Simulation summary

1. Heusler Co₂GaMn, uniaxially strained by -2.4% along [110]: MGGAC N(E) within ~0.2 eV of EF 0.653 states/eV per atom, ⟨vF⟩ 2.318 10⁵ m/s, spin polarisation near the Fermi level 15.03 %, largest single-site spin moment (m_max) 3.106 Bohr magnetons; vs experimental value: unstrained Co2GaMn (L21, Fm-3m): ordered moment = 3 μB (for Mn)
2. C5H4Cl2OS2 in C2/c: r2SCAN+D3(BJ)-ATM volume per atom 14.3 A^3/atom